DFT results

* [Hg(C$_{2}$H$_{3}$O$_{2}$)(OH)(H$_{2}$O)$_{2}$](aq), distorted seesaw, singlet, ligand bound by 1 carboxyl O; ligand, in any protonation state: acetate: B3LYP-D4/C-PCM with no outer waters r(Hg–O_carboxyl) 2.073 angstrom, bond length R(Hg–OH) 2.020 angstrom, shortest bond distance between mercury and an aqua ligand 2.729 angstrom, longest Hg–O(H2O) bond 2.776 angstrom